{"compound": "CaMgO6Si2 diopside", "system": "bismuth substitutional on magnesium, 1 out of 4", "method": "PBEsol", "substitution energy E_sub [eV]": 7.65}
{"compound": "Mo2SeTe3", "space_group": "P3m1, no. 156", "system": "bismuth substitutional on selenium, 1 out of 4", "method": "PET-MAD-S 1.6 (machine-learned potential)", "remark": "doubtful: it includes the strain energy of another functional's geometry", "substitution energy E_sub [eV]": 1.68}
{"compound": "Ge2SiN4", "space_group": "Imma", "system": "Ga substituting for Si, 1 in 4", "method": "PBEsol+D3", "remark": "doubtful: it includes the strain energy of another functional's geometry", "substitution energy E_sub [eV]": 3.61}
{"compound": "Cd2O8SSe", "space_group": "Pm, no. 6", "system": "silver substitutional on cadmium (site 2 of 2), 1 out of 4", "method": "PBEsol", "remark": "doubtful: it includes the strain energy of another functional's geometry", "substitution energy E_sub [eV]": 2.99}
{"compound": "HfZrSi2O8", "space_group": "I-4m2", "system": "Ge substituting for Si (site 1 of 2), 1 in 6", "method": "SevenNet-0 (machine-learned potential)", "substitution energy E_sub [eV]": 3.76}
{"compound": "PtNi3Ge2Si2", "space_group": "Amm2", "system": "Zn substituting for Ni (10-fold site), 1 in 12", "method": "PET-OMat-S (machine-learned potential)", "substitution energy E_sub [eV]": 1.41}
{"compound": "MgZnSi2O6", "space_group": "R3", "system": "In substituting for Si (site 1 of 2), 1 in 8", "method": "PBEsol", "substitution energy E_sub [eV]": 6.79}
{"compound": "AlGa3O6", "space_group": "R3, no. 146", "system": "cadmium substitutional on aluminum, 1 out of 4", "method": "PBE", "substitution energy E_sub [eV]": 7.29}
{"compound": "lonsdaleite-type Sn", "system": "substitutional phosphorus, 1 out of 36", "method": "LDA", "remark": "doubtful: it includes the strain energy of another functional's geometry", "substitution energy E_sub [eV]": 0.69}
{"compound": "trigonal K3NaO8Se2", "system": "tellurium substitutional on selenium, 1 out of 6", "method": "r2SCAN+D3(BJ)-ATM", "substitution energy E_sub [eV]": 0.29}
{"compound": "Mo2STe3", "space_group": "P3m1, no. 156", "system": "phosphorus substitutional on sulfur, 1 out of 4", "method": "PET-MAD-S 1.6 (machine-learned potential)", "remark": "doubtful: it includes the strain energy of another functional's geometry", "substitution energy E_sub [eV]": 0.98}
{"compound": "BaAgBi", "space_group": "P63/mmc", "system": "Rb substituting for Ba, 1 in 8", "method": "r2SCAN", "substitution energy E_sub [eV]": 1.69}
{"compound": "trigonal BaSi2", "space_group": "P-3m1, no. 164", "system": "strontium substitutional on barium, 1 out of 9", "method": "PET-MAD-S 1.6 (machine-learned potential)", "substitution energy E_sub [eV]": 0.18}
{"compound": "As2GaK2Na", "space_group": "C2/c, no. 15", "system": "lead substitutional on gallium, 1 out of 4", "method": "PBEsol", "substitution energy E_sub [eV]": 1.20}
{"compound": "C3Ge2Si", "space_group": "Cm, no. 8", "system": "indium substitutional on germanium (3-fold site), 1 out of 12", "method": "LDA", "remark": "doubtful: it includes the strain energy of another functional's geometry", "substitution energy E_sub [eV]": 1.22}
{"compound": "AgP4TiZn3", "space_group": "P-43m, no. 215", "system": "tellurium substitutional on phosphorus, 1 out of 16", "method": "r2SCAN", "substitution energy E_sub [eV]": -0.93}